[r²SCAN+rVV10] Li2ScMnSe4 [#10]: density of states within about 0.4 eV of the Fermi energy = 0.224 states/eV per atom, DOS spin polarization near E_F = 92.83 %, highest spin magnetic moment among all atomic sites = 4.090 μ_B
[PBEsol] WTlOBr4 [#12]: density of states within about 0.4 eV of the Fermi energy = 0.577 states/eV per atom
[HSE06] BaTaO3 [#221]: density of states within about 0.4 eV of the Fermi energy = 0.200 states/eV per atom
[r²SCAN+rVV10] SrBiAs [#63], neutral missing Bi atom, 30-site supercell (remark: doubtful: the cells may differ in a second way, such as a distortion that only some of them made, so their differences needn't come from the stated change): density of states within about 0.4 eV of the Fermi energy = 0.367 states/eV per atom
[HSE06] Ca2Pt3InAl4 [P-4m2], Hg substituting for In, 1 in 4: density of states within about 0.4 eV of the Fermi energy = 0.394 states/eV per atom
[r2SCAN] Zr10AlSn5 [C2/m], close pair: density of states within about 0.4 eV of the Fermi energy = 0.567 states/eV per atom, E(pair) − E(isolated defects) = -0.013 eV
[r²SCAN+rVV10] Ti2Ni3CuAl2 [#156], Pd-for-Ni substitution (next to 3 Al, 1 Cu, 3 Ni and 4 Ti), on 1 of 12 sublattice sites: density of states within about 0.4 eV of the Fermi energy = 0.525 states/eV per atom
[r2SCAN] IrRhZnSi [#216], neutral antisite Zn on the Si sublattice, 64-site supercell: density of states within about 0.4 eV of the Fermi energy = 0.380 states/eV per atom
[PBEsol] Ta2Si [I4/mcm], Re substituting for Si, 1 in 8: density of states within about 0.4 eV of the Fermi energy = 0.658 states/eV per atom
[PBEsol] CaNi2Cu4 [I4/mmm], Al substituting for Ni, 1 in 8: density of states within about 0.4 eV of the Fermi energy = 0.546 states/eV per atom
[PBEsol] B11 TiAu [P4/nmm], Mg substituting for Ti, 1 in 16: density of states within about 0.4 eV of the Fermi energy = 0.681 states/eV per atom
[PBEsol] CaPd4In2Sn [R-3m], Ge substituting for Sn, 14.3% Ge: density of states within about 0.4 eV of the Fermi energy = 0.338 states/eV per atom
[PBEsol] PtSeTe [P21/m], P substituting for Te, 25% P: density of states within about 0.4 eV of the Fermi energy = 0.273 states/eV per atom
[r2SCAN] Mg14GaSn [P-6m2], neutral Mg vacancy (next to 12 Mg), 32-atom cell: density of states within about 0.4 eV of the Fermi energy = 0.399 states/eV per atom
[r2SCAN] HfNi6Si4 [#187], neutral antisite Ni on the Si sublattice (9-fold site), 33-site supercell (remark: doubtful: the average over energy may be far from the value at the Fermi level itself, and can even change the other way): density of states within about 0.4 eV of the Fermi energy = 0.531 states/eV per atom
[r2SCAN] SrAgSi [#119], neutral N interstitial defect, 30-site supercell: density of states within about 0.4 eV of the Fermi energy = 0.478 states/eV per atom